Simulation summary

Within PBE, HfVAlC (space group P-3m1, #164) (P-3m1 order with 25% unlike pairs) is found to have a volume of 14.4 Å³/atom.